Computed values

Formula	Space group	Theory	Heat of formation [eV atom⁻¹]
KMoO6Ta	P4bm	r2SCAN+rVV10	-2.57